First-principles data

Task: estimate the DFT-r2SCAN result for Cd on Ca's site next to a vacancy of Ca in CaF2 in Fm-3m (in the lowest form on its migration path) (remark: a rival form or path lies close; an unsure charge correction; not checked against measurements).
Answer: Ω$_{rel}$ for q = -2 with E$_F$ at the valence-band maximum 15.7 Å3 and defect relaxation volume in charge state -2 at E$_F$ = E$_{CBM}$ -5.8 Å3

Task: estimate the LAK on r2SCAN geometries result for ZnO (P63mc) with As on 2.78% of the Zn sites (1.2×10²¹ cm⁻³) (periodic array of neutral dopants, at the undoped r2SCAN lattice, site symmetry m, no spin-orbit coupling) (remark: not checked against measurements; another form is close in energy, and other methods may prefer it).
Answer: conduction band edge shift ΔE$_c$ on doping (lowest split level) -1.296 eV, spectral weight carried by the lowest level arising from the conduction-band-edge splitting 15 %, doping-induced shift of the second-lowest level of the split conduction band edge 0.260 eV and unfolded spectral weight of the second-lowest component of the split conduction band minimum 79 %

Q: What does LAK on r2SCAN geometries give for an O atom (bonded to 2 In and 1 Ga; 3.66 Å from the defect) at an O vacancy (charge +2; the missing O was bonded to 3 In and 1 Ga; nearest metals Ga at 1.8 Å, In at 2.1 Å, In at 2.1 Å, In at 2.6 Å and Ga at 3.8 Å) in amorphous In-Ga oxide (In:Ga = 2:1) (remark: such values missed their lab check; a learned potential made the glass; includes a lasting rearrangement of the glass)?
A: The ¹⁷O C_Q is 5.05 MHz.

Task: estimate the RPBE at r2SCAN's lattice result for interstitial O next to interstitial O in HfO2 in Pca21 (charge 0, at a 3-fold site of O, C1 symmetry, local vibrational mode: the 2nd highest of 2, mainly a stretch of O-O) (remark: its lab check passed, but had no case like this).
Answer: harmonic vibrational wavenumber 880 1/cm

Q: What does r2SCAN+rVV10 give for dicobalt hexacarbonyl tert-butylacetylene adsorbed on bare RuAl(110) (coverage 1.00 per nm², intact) (remark: this method missed its lab check; partly dissociated, with a bond stretched by over 18%; at best metastable, as a reacted form is lower in r2SCAN+rVV10)?
A: The binding energy to the surface (negative if bound) is -6.48 eV.

Task: estimate the ωB97M-V//ωB97X-D3(BJ) result for dissociative electron capture by gaseous MoF$_5$(NiPr$_2$) to give MoF$_4$(NiPr$_2$) + F⁻ (remark: not checked against measurements).
Answer: thermochemical threshold at 0 K -0.17 eV

Q: What does RPBE at r2SCAN's lattice give for Al on Sc's site next to N on O's site in cubic Sc2O3 in Ia-3 (charge +4, C1 symmetry)?
A: The mean N–O distance (defect N to 2 O neighbours) is 1.342 angstrom and the mean Al–O distance (defect Al to 3 O neighbours) is 1.755 angstrom.

Task: estimate the DFT-r2SCAN result for Mo Σ7 (321)[$\bar{1}$11] symmetric tilt GB (bcc) containing Cr (most open Mo substitutional site, solute coverage 1/0.93 nm⁻²) (remark: this method missed its lab check).
Answer: E$_{seg}$ relative to a substitutional site in bulk Mo (negative if bound) 0.12 eV

Task: estimate the r2SCAN+rVV10 result for the etch reaction ZnCl2(s) + 2 SMe2(g) → ZnCl2(SMe2)2(g) of ZnCl$_2$ bulk in Pna21.
Answer: overall reaction energy, normalised to the number of atoms removed -0.18 eV

Task: estimate the HISS result for a Si dangling bond (backed by two O and one Si) near the interface of SiO2 on Si0.75Ge0.25(110) strained to Si (1.4 Å into the amorphous SiO2 from interface 1, total charge 0, reaction: Si-Cl + H2O → Si-OH + HCl) (remark: one path at one site in one model; a higher saddle may be missing; not checked against measurements).
Answer: forward barrier height 1.15 eV and reverse activation energy 1.16 eV

Task: estimate the optB88-vdW//rev-vdW-DF2 result for the reaction Al(C2H5)3* → Al(C2H5)2* + C2H5* on Al-terminated D023-ZrAl3(110) (remark: the same calculation in rev-vdW-DF2 missed its lab check; it probably has a faster way to split; the saddle is mainly another motion than the bond's breaking; a reactant or product has no intact minimum; further bonds break past the saddle).
Answer: activation barrier relative to the adsorbed reactant 0.04 eV and transition-state energy referenced to the vapor-phase reactant -1.30 eV

Q: What does HISS give for the Cu–vacancy complex (Cu$_{\mathrm{Zn}}$–V$_{\mathrm{O}}$) in wurtzite zinc monoxide (μ$_{tot}$(q = 0) = 1 μB, μ$_{tot}$(q = -1) = 0 μB) (remark: one charge is never the lowest (negative U); the carrier changes its orbital on the way; from an extrapolated curve; such barriers missed their lab check, and real ones can be far lower)?
A: The classical hole capture barrier at charge -1 from the configuration coordinate diagram is 0.46 eV.

Task: estimate the ωB97M-V with measured sublimation enthalpies and rev-vdW-DF2's formation energy of the solid result for the reaction Nb(CH3O)5(g) + 2 SiH2I2(g) → NbSi2(s) + 5 HCHO(g) + 5/2 H2(g) + 4 HI(g) (remark: this method missed its lab check).
Answer: reaction enthalpy ΔH at T = 298 K 8.10 eV

Q: What does DFT-r2SCAN give for an extra P atom in amorphous Hf41Si11N48 (relaxed from the largest voids, mean over sites) (remark: this method missed its lab check; a learned potential made the glass; the electronic state varies in some hops; single hops understate the barrier to diffusion)?
A: The lowest single-hop migration barrier is 1.74 eV and the E$_{sol}$ at the TS of the minimum-barrier hop (vs. bulk P) is 0.86 eV.

Task: estimate the RPBE//r2SCAN+rVV10 result for the etch step (*N)2(*NH)Si(OH) + H2O(g) → (*N)2Si(OH)2···*NH2 (H2O adding across the Si-N back bond (to *NH)) on amorphous Si$_3$N$_4$ functionalized with NH$_2$ (4.3/nm²) and NH (4.3/nm²) (at the reacting Si, whose initial neighbours O, N, N and N sit at 1.64, 1.71, 1.79 and 1.86 Å, lateral cell area 1.16 nm²) (remark: not checked against measurements; one patch of a glass that a learned potential made; one site of one small amorphous model; the surface is metastable, as it has a lower form).
Answer: adsorption energy E$_{ads}$ before reaction (negative = exothermic) -0.24 eV

Q: What does DFT-r2SCAN give for an O atom (bonded to 1 In, 1 Ga and 2 Zn; 3.26 Å from the defect) at interstitial H (charge +1; as a hydroxyl; nearest metals Ga at 2.3 Å, In at 2.5 Å, Ga at 2.8 Å, In at 2.9 Å and Zn at 3.0 Å) in amorphous In-Ga-Zn-O (In:Ga:Zn = 5:1:3) (remark: not checked against measurements; a learned potential made the glass; includes a lasting rearrangement of the glass; without the cell's charged background, about 0.2 eV higher per unit of positive charge; with the core hole its sign may differ)?
A: The ΔE$_B$(O 1s, initial state) with respect to the pristine-film O average is -0.21 eV and the initial-state oxygen 1s core-electron binding energy minus that of the same atom without the defect is 0.01 eV.

Task: estimate the DD-PBE0 on HSE06 geometries result for Cr incorporated on the Hf sublattice in ordered Hf$_{0.5}$Zr$_{0.5}$O$_2$ in Pc, no. 7 (polar orthorhombic phase, Hf and Zr in alternate (001) planes, charge 0, spin 1, about C1 symmetry, nucleus: Zr with 7 O at 2.04 to 2.33 Å, 3.34 Å from the atom with the most spin) (remark: not checked against measurements).
Answer: quadrupole interaction constant eQV_zz/h for zirconium-91 22.0 MHz

Q: What does r2SCAN molecular dynamics give for the recoil ejection of MoCl3 from the surface of monolayer of MoS2, then modified (added Cl: 2.9 per nm²) (kick along the outward normal to the group MoCl3 as a whole, which has 2 Mo-S bonds to the surface and whose Mo lies 2.06 Å below the highest atom, 1.40 nm² cell at 0 K) (remark: not checked against measurements)?
A: The outward E$_{kin}$ of MoCl$_3$S after escape (estimate for 1.534 eV recoil) is 0.04 eV, the outward E$_{kin}$ of MoCl$_3$S after escape (estimate for 1.586 eV recoil) is 0.11 eV, the outward E$_{kin}$ of MoCl$_3$S after escape (estimate for 1.694 eV recoil) is 0.24 eV, the outward E$_{kin}$ of MoCl$_3$S after escape (estimate for 1.934 eV recoil) is 0.35 eV, the outward E$_{kin}$ of MoCl$_3$S after escape (estimate for 3.223 eV recoil) is 1.46 eV and the outward E$_{kin}$ of MoCl$_3$S after escape (estimate for 5.371 eV recoil) is 2.98 eV.

Task: estimate the r2SCAN+rVV10 result for the band of the bend of GeH bonded to Ge and two Si (2 modes per cell) at the reacting site before the step Br* + H* → HBr(g) (at the two atoms of one dimer (Ge-Br and Ge-H)) on otherwise H-covered Si(001)-2×1 (2.4 nm² cell) (remark: not checked against measurements).
Answer: integrated IR absorption intensity per cell, polarised along the surface normal 0.1 km/mol

Q: What does LAK with a full core hole on r2SCAN geometries give for an O atom (neighbours Zn at 1.84 Å (which has 3 O), Zn at 1.91 Å (4 O), In at 2.02 Å (4 O)) in InGaZnO$_4$ in a low-density amorphous state at 4.75 g/cm³ (quench 6, defect-free, rearranged to lower energy, 1 eV broadening, energies calibrated to expt. ZnO peak) (remark: not checked against measurements; a learned potential made the glass)?
A: The O K-edge XAS peak cross-section (1st of 3 peaks) is 1.08 Mb, the σ$_{peak}$ (O K-edge, 2nd of 3 peaks) is 0.68 Mb and the O K-edge absorption cross section at the 3rd of 3 peaks is 0.47 Mb.

Task: estimate the rev-vdW-DF2//r2SCAN+rVV10 result for the reaction HF(g) → F(surface) + 1/2 H2(g) on F-covered Ag(111) at a coverage of 27.8 F atoms/nm², starting from the clean surface (0.86 nm² supercell) (remark: r2SCAN+rVV10 missed its lab check; a rebuilt layer, which a real surface needn't reach).
Answer: mean energy change of the reaction on going from zero to this coverage 0.54 eV

Q: What does DFT-HSE06 give for the Mg–vacancy complex (Mg$_{\mathrm{Al}}$–V$_{\mathrm{N}}$) in w-aluminium nitride (charge +1, spin 1/2, about Cs symmetry, nucleus: N with 4 Al at 1.85 to 1.91 Å, 1.85 Å from the atom with the most spin, mean of 2 alike)?
A: The smallest-magnitude principal value of the ¹⁴N hyperfine tensor is 4.04 MHz, the principal component of A(¹⁴N) with the second-largest magnitude is 4.11 MHz, the principal ¹⁴N hyperfine coupling constant of largest magnitude is 9.20 MHz and the core-polarization contribution to the ¹⁴N isotropic hyperfine coupling constant is -1.52 MHz.

Task: estimate the DFT-PBEsol result for tetragonal ZrO$_2$:Y,V (P42/nmc, 3.12% Y and 3.12% V relative to all cations) (fully relaxed, single Zr$_{30}$YVO$_{64}$ SQS) (remark: the same calculation in r2SCAN+rVV10 missed its lab check).
Answer: total energy relative to the ferroelectric orthorhombic phase (Pca21) -4.3 meV per formula unit

Task: estimate the HISS result for O vacancy in the vicinity of the a-HfO$_2$/a-La$_2$O$_3$ interface (d = 2.3 Å into a-La$_2$O$_3$ from interface 1, 4 La nearest neighbors, E$_F$ − E$_V$(a-La$_2$O$_3$) = 0, O$_2$-molecule chemical potential) (remark: one site in one model; includes a wider rearrangement of the stack; a lower structure may be missing; not checked against measurements).
Answer: formation energy, charge state +2 -2.47 eV